Computed values

IrCu5Al6 (Pmmm)
functional: r2SCAN+SOC
remark: doubtful: it includes the strain energy of another functional's geometry
ΔH_f: -0.35 eV atom⁻¹

NbMo3O8 (C2/m)
functional: SCAN
remark: doubtful: it includes the strain energy of another functional's geometry
ΔH_f: -2.20 eV atom⁻¹